First-principles data

## Ta4VGe3 in C2/c, #15, Ge_Ta^{0} defect, simulation box of 32 atoms
r²SCAN results
density of states within about 0.4 eV of the Fermi level: 0.513 states/eV per atom

## Y3AlO in Pm-3m, #221
BEEF-vdW results
density of states within about 0.4 eV of the Fermi level: 0.598 states/eV per atom

## W3SnS4Se4 in Pm, #6, As_S defect (site 1 of 4), 1/8 substitution
HISS results
density of states within about 0.4 eV of the Fermi level: 0.247 states/eV per atom

## Nb (niobium)
GGA-PBEsol results
density of states within about 0.4 eV of the Fermi level: 1.438 states/eV per atom

## YAl4Sn in F-43m, neutral Y-on-Sn antisite, 48-atom cell
r²SCAN+SOC results
density of states within about 0.4 eV of the Fermi level: 0.520 states/eV per atom

## CaY2Cu in P4/mmm, Au substituting for Cu, 1 in 8
LDA results
density of states within about 0.4 eV of the Fermi level: 1.309 states/eV per atom

## Y6In2CO in Fm-3m, neutral In vacancy, 30-atom cell
r²SCAN results
density of states within about 0.4 eV of the Fermi level: 0.622 states/eV per atom

## WMo2CrC4 in Pmm2, #25
mBEEF results
density of states within about 0.4 eV of the Fermi level: 0.240 states/eV per atom